Computed values

Within PBEsol, Sn4GeSe5 (I4, #79) is found to have an atomic volume of 25.6 Å³ per atom. Within HSE06, the zinc tin chloride ZnSnCl6 (R-3, #148) is found to have an atomic volume of 23.7 Å³ per atom. Na2Be2SbAs (P-6m2, #187) (1 + 1 superlattice) was studied in r2SCAN, where its atomic volume equals 20.9 Å³ per atom. the potassium thallium iodide KTlI2 (R3m, #160) was studied in HSE06, where its atomic volume equals 45.7 Å³ per atom.